- wurtzite AlN [P63mc], Si on Al's site next to interstitial N, in its lowest form at each charge: hybrid DFT (HSE06) (remark: the pair may not be bound; not checked against measurements) (+2/+1) charge transition level above the VBM at -1.5% hydrostatic volume change 1.233 eV, (+2/+1) charge transition level above the VBM at +1.5% hydrostatic volume change 1.306 eV, ε(+2/+1) − E_VBM at -2% biaxial (001) strain 1.369 eV, ε(+2/+1) − E_VBM at +2% biaxial (001) strain 1.092 eV, thermodynamic transition level (+2/+1) relative to the valence band maximum, uniaxial stress along [100] giving -1% strain, energetically preferred orientation 1.274 eV, thermodynamic transition level (+2/+1) relative to the valence band maximum, uniaxial stress along [100] giving +1% strain, energetically preferred orientation 1.221 eV
- 4H-SiC [P63mc], C on Si's site next to F on C's site, in its lowest form at each charge: hybrid DFT (HSE06) (remark: not checked against measurements) (+1/0) charge transition level above the VBM at -1.5% hydrostatic volume change 2.026 eV, (+1/0) charge transition level above the VBM at +1.5% hydrostatic volume change 2.020 eV, ε(+1/0) − E_VBM at +2% biaxial (001) strain 2.229 eV, thermodynamic transition level (+1/0) relative to the valence band maximum, uniaxial stress along [100] giving -1% strain, energetically preferred orientation 1.763 eV, thermodynamic transition level (+1/0) relative to the valence band maximum, uniaxial stress along [100] giving +1% strain, energetically preferred orientation 1.981 eV
- monoclinic HfO2 [P21/c], Cr on Hf's site, in its lowest form at each charge: hybrid DFT (HSE06) (remark: the supercell may bias an open shell's anisotropy; not checked against measurements) (-1/-2) charge transition level above the VBM at -1.5% hydrostatic volume change 4.674 eV, (-1/-2) charge transition level above the VBM at +1.5% hydrostatic volume change 4.421 eV, ε(-1/-2) − E_VBM at -2% biaxial (001) strain 5.061 eV, ε(-1/-2) − E_VBM at +2% biaxial (001) strain 4.117 eV, thermodynamic transition level ε(-1/-2) relative to the valence band maximum, uniaxial stress along [100] giving -1% strain 4.608 eV, thermodynamic transition level ε(-1/-2) relative to the valence band maximum, uniaxial stress along [100] giving +1% strain 4.483 eV
- ordered Hf0.5Zr0.5O2 [#7], pair made of a F dopant on an O site and an O vacancy, ordered phase of the alloy, minimum-energy defect configuration at each q: hybrid DFT (HSE06) (remark: the supercell may bias an open shell's anisotropy; not checked against measurements) (+1/0) charge transition level above the VBM at -1.5% hydrostatic volume change 4.980 eV, (+1/0) charge transition level above the VBM at +1.5% hydrostatic volume change 4.931 eV, ε(+1/0) − E_VBM at -2% biaxial (001) strain 4.946 eV, ε(+1/0) − E_VBM at +2% biaxial (001) strain 4.969 eV, thermodynamic transition level ε(+1/0) relative to the valence band maximum, uniaxial stress along [100] giving -1% strain 4.919 eV, thermodynamic transition level ε(+1/0) relative to the valence band maximum, uniaxial stress along [100] giving +1% strain 4.983 eV
- Si, substitutional Cu, lowest-energy configuration for each charge state: hybrid DFT (HSE06) (remark: the spin is unsure) (+1/0) charge transition level above the VBM at -1.5% hydrostatic volume change 0.155 eV, (+1/0) charge transition level above the VBM at +1.5% hydrostatic volume change 0.162 eV, (+1/0) transition level above the valence band maximum under -2% biaxial (001) in-plane strain, for the lowest-energy orientation 0.163 eV, thermodynamic transition level (+1/0) relative to the valence band maximum, uniaxial stress along [110] giving -1% strain, energetically preferred orientation 0.052 eV
- alpha-quartz SiO2 [P3221], B on Si's site next to C on O's site, in its lowest form at each charge: hybrid DFT (HSE06) (remark: the supercell may bias an open shell's anisotropy; not checked against measurements) (+1/0) charge transition level above the VBM at -1.5% hydrostatic volume change 3.412 eV, (+1/0) charge transition level above the VBM at +1.5% hydrostatic volume change 3.372 eV, ε(+1/0) − E_VBM at -2% biaxial (001) strain 3.443 eV, ε(+1/0) − E_VBM at +2% biaxial (001) strain 3.345 eV, thermodynamic transition level (+1/0) relative to the valence band maximum, uniaxial stress along [100] giving -1% strain, energetically preferred orientation 3.415 eV, thermodynamic transition level (+1/0) relative to the valence band maximum, uniaxial stress along [100] giving +1% strain, energetically preferred orientation 3.376 eV
- α-Al2O3 [R-3c], C on O's site next to interstitial H, in its lowest form at each charge: hybrid DFT (HSE06) (remark: the supercell may bias an open shell's anisotropy; not checked against measurements) (+1/0) charge transition level above the VBM at -1.5% hydrostatic volume change 2.548 eV, (+1/0) charge transition level above the VBM at +1.5% hydrostatic volume change 2.586 eV, ε(+1/0) − E_VBM at -2% biaxial (001) strain 2.314 eV, ε(+1/0) − E_VBM at +2% biaxial (001) strain 2.587 eV, thermodynamic transition level (+1/0) relative to the valence band maximum, uniaxial stress along [100] giving -1% strain, energetically preferred orientation 2.516 eV, thermodynamic transition level (+1/0) relative to the valence band maximum, uniaxial stress along [100] giving +1% strain, energetically preferred orientation 2.568 eV
- wurtzite GaN [P63mc], Sr on Ga's site, in its lowest form at each charge: hybrid DFT (HSE06) (remark: not checked against measurements) (+1/0) charge transition level above the VBM at -1.5% hydrostatic volume change 0.252 eV, (+1/0) charge transition level above the VBM at +1.5% hydrostatic volume change 0.280 eV, ε(+1/0) − E_VBM at -2% biaxial (001) strain 0.197 eV, ε(+1/0) − E_VBM at +2% biaxial (001) strain 0.192 eV, thermodynamic transition level (+1/0) relative to the valence band maximum, uniaxial stress along [100] giving -1% strain, energetically preferred orientation 0.210 eV, thermodynamic transition level (+1/0) relative to the valence band maximum, uniaxial stress along [100] giving +1% strain, energetically preferred orientation 0.238 eV
- InGaZnO4 [P2/m], Li on Zn's site next to Sn on In's site, with its cations ordered, in its lowest form at each charge: hybrid DFT (HSE06) (remark: the pair may not be bound; the supercell may bias an open shell's anisotropy; not checked against measurements) (+2/+1) charge transition level above the VBM at -1.5% hydrostatic volume change 0.092 eV, (+2/+1) charge transition level above the VBM at +1.5% hydrostatic volume change 0.233 eV, ε(+2/+1) − E_VBM at +2% biaxial (001) strain 0.011 eV, thermodynamic transition level ε(+2/+1) relative to the valence band maximum, uniaxial stress along [100] giving -1% strain 0.171 eV, thermodynamic transition level ε(+2/+1) relative to the valence band maximum, uniaxial stress along [100] giving +1% strain 0.157 eV